Formula	Case	Functional	Remark	Transition level above valence band of monoclinic HfO2 (+2/+1) [eV]
O vacancy near the interface of monoclinic-phase HfO$_{2}$(001) on an amorphous SiO$_{2}$ layer	at a depth of 6.2 Å in amorphous SiO$_{2}$ from interface 1	hybrid DFT (HSE06)	one site in one model; one charge is only metastable; includes a wider rearrangement of the stack; this method missed its lab check	6.31